Simulation summary

An H atom (neighbours Ga at 1.61 Å (which has 3 O), Zn at 2.16 Å (4 O), In at 2.26 Å (5 O); nearest O at 2.42 and 2.67 Å) at an O vacancy holding one H (charge 0; as H on metal; the missing O was bonded to 1 In, 2 Ga and 1 Zn; nearest metals Ga at 1.8 Å, Zn at 2.1 Å, In at 2.3 Å, Ga at 2.4 Å and In at 3.3 Å) in amorphous InGaZnO4 was studied in LAK on r2SCAN geometries (remark: a learned potential made the glass; it may ionize in a larger cell; this form is never the stable one in HSE06), where its local s spin magnetization inside the PAW sphere equals 0.002 electrons.